Crystal & Symmetry & Method & Largest spin moment on one atom [μB] \\
\hline
Cu2CoPbSe4 & Fmm2 & HSE06 hybrid DFT & 2.338 \\